Computed values

formula; space group; theory; elastic constant C44 [GPa]; Poisson's ratio (Hill average); longitudinal speed of sound in a polycrystal [km/s]; transverse speed of sound in a polycrystal [km/s]; elastic Debye temperature [K]
intermetallic RuRh₂Pt; P4mm; MACE-MPA-0 (machine-learned potential); 169.8; 0.288; 5.701; 3.110; 424.2